Simulation summary

## KTaV2O8 (R-3), no spin
r2SCAN results
density: 4.17 g/cm3
E_coh: 6.10 eV per atom

## BaOs2O6 (P-31m)
r2SCAN results
net magnetic moment μ: 0.00 Bohr magnetons per atom

## BaWN3 (#14)
r2SCAN results
theoretical electronic band gap: 1.74 eV

## LuYCl6 (#148)
r2SCAN+rVV10 results
net magnetic moment μ: 0.00 Bohr magnetons per atom